Simulation summary

Rh4NiSi2 [R-3m]; PBEsol; volume: 13.1 Å³ per atom